We ran B3LYP-D4/C-PCM with 12 explicit outer waters on [Zr(C6H5O3)(OH)3(H2O)] dissolved in water (octahedral, singlet, ligand bound by 1 carbonyl O and 1 phenolic O; ligand, in any protonation state: maltolate) and found that its d_mean(Zr–O_phenolic) is 2.172 Å, its average of the Zr–O(C=O) bond lengths is 2.276 Å, its mean Zr–O(hydroxido) bond length is 2.022 Å, its average Zr–OH₂ bond length is 2.332 Å, its nHB donated to outer-shell waters is 5 and its number of H-bonds accepted by the solute from the outer waters is 6.